{"compound": "orthorhombic copper mercury tin selenide Cu2HgSnSe4", "space_group": "Pmn21", "method": "r2SCAN+SOC", "remark": "The undoped crystal's own electrons and holes change the coefficient by 10 μV/K or more up to 10¹⁹ per cm³ at 300 K, up to 10²⁰ at 600 K and up to 10²⁰ at 900 K, and the second set's often at heavier doping and lower temperature too. Those values, of which some even have their sign reversed, hang on the gap, and on giving electrons and holes the same relaxation time. r2SCAN can close a real gap", "thermoelectric power of the undoped crystal parallel to the c axis at 300 K [μV K⁻¹]": -88, "thermoelectric power of the undoped crystal parallel to the c axis at 600 K [μV K⁻¹]": -76, "thermoelectric power of the undoped crystal parallel to the c axis at 900 K [μV K⁻¹]": -60}